Computed values

B2GP-PLYP-D3(BJ)//ωB97X-D3(BJ) predicts that the gas-phase dissociative electron attachment e⁻ + CHFCl → CFCl + H⁻ (remark: not checked against measurements) has a minimum energy thermochemically required for the reaction at 0 K of 2.77 eV. r2SCAN ΔSCF on HSE06 geometries gives a C atom (bonded to 1 O at 1.53 Å and 3 Si at 1.89 to 1.92 Å; 2.2 Å from the defect's centre; 1.1 Å into the 4H-SiC from the interface) at interstitial H (charge +1; 0.5 Å into the amorphous SiO2 from the interface) in a stack of SiO2 on 4H-SiC(1-100) (remark: atoms' shifts narrowly missed their lab check; one small model of the interface) a ΔEB(C 1s) relative to the same atom in the defect-free system of 1.17 eV. optB88-vdW on rev-vdW-DF2 geometries predicts that an ordered monolayer of the alcohol C8H18O (R-OH → RO* + ½ H2, R = octyl) on pristine (0001) facet of Ru (5.29 molecules per square nanometre, with 1 in the computational cell) (remark: not checked against measurements; noisy by about 0.05 eV) has a surface work function prior to functionalisation of 5.32 eV. DFT-r2SCAN predicts that a nearest-neighbor B_Ga–Li_Ga pair in α-GaN (ground-state structure at each charge state q) (remark: not checked against measurements) has a (-1/-2) charge transition level above the VBM of 0.91 eV, a dε(-1/-2)/dP, referenced to the VBM of -5 meV/GPa and a pressure coefficient of the (-1/-2) transition level relative to the conduction band, as depth below the CBM of 40 meV/GPa. DFT-PBEsol predicts that cluster of 4 Ag atoms on Si(111) terminated by a single H on each top Si atom (most stable structure located, not reacted with the substrate) (remark: the same calculation in r2SCAN+rVV10 missed its lab check; rests on an intact structure that is metastable against reacting with the surface) has a cluster binding energy per atom vs. separated adatoms on the surface (positive = bound) of 0.75 eV, a reaction energy for cluster(N) → cluster(N−1) + isolated adatom, all adsorbed of 1.03 eV, an energy per atom above the bulk-metal reference of 1.41 eV, a cluster binding energy per atom with respect to atoms in vacuum (> 0 if bound) of 1.68 eV and a fragmentation energy into adsorbed clusters of 2 and 2 atoms of 1.14 eV. HSE06 on r2SCAN geometries predicts that Si3Ge (P-4m2) with Sn on 2.08% of the Si sites (7.5×10²⁰ cm⁻³) (ordered alloy, periodic array of neutral dopants, site beside 2 Si and 2 Ge, at the undoped r2SCAN lattice, site symmetry mm2, no spin-orbit coupling) (remark: not checked against measurements; another form is close in energy, and other methods may prefer it) has an energy of the conduction valley at 0.33 of the way from Γ to Z relative to the band edge (undoped host) of 0.179 eV and a change on doping in the energy of the conduction valley at 0.33 of the way from Γ to Z relative to the band edge of -0.002 eV. r2SCAN with semicore states predicts that an O atom (bonded to 3 In and 1 Zn at 2.06 to 2.33 Å) in amorphous In-Ga-Zn oxide (In:Ga:Zn = 1:1:4) (defect-free, quenched sample 2) (remark: such values missed their lab check; a learned potential made the glass) has a C_Q (e²qQ/h) of ¹⁷O of -2.43 MHz. DFT-r2SCAN predicts that the Σ3 (22-1)/(001)[1-10] asymmetric tilt grain boundary in fluorite CoSi2 (remark: a lower structure may exist) has a shortest Co–Co interatomic distance of 2.63 Å, a smallest distance between an cobalt atom and any silicon atom of 2.15 Å and a shortest Si–Si interatomic distance of 2.53 Å.